DFT results

Task: estimate the r²SCAN ΔSCF on r²SCAN+rVV10 geometries result for a surface Hf atom (bonded to 3 O and 4 F, and to Cl of the adsorbate; 2.1 Å below the adsorbate-free surface's top heavy atom) beside intact adsorbed AlMe2Cl on fluorinated monoclinic HfO2(-111) surface (18.3 F/nm²) (at a coverage of 0.76/nm²) (remark: its lab check passed, but had no case like this; the surface is metastable, as it has a lower form; a bond of the surface opens; less sure for a transition metal in a compound).
Answer: initial-state component of the Hf 4f7/2 binding energy shift with respect to the substrate line 0.86 eV